Computed values

[PET-MAD-S 1.6 (machine-learned potential)] La4AgHgCu2Sb8 (I-42m): Voigt–Reuss–Hill shear modulus = 24.80 GPa, Hill-averaged Young's modulus = 65.50 GPa, highest Gamma-point phonon wavenumber of the calculated cell = 163.3 cm⁻¹, ΔE_mix vs. P-4m2 La2AgCuSb4 and P-4m2 La2HgCuSb4 = -4.512 meV atom⁻¹
[DFT (PBEsol)] NbMoN2 (#187), (11-20) surface, film thickness 5.9 Å: WF = 4.05 eV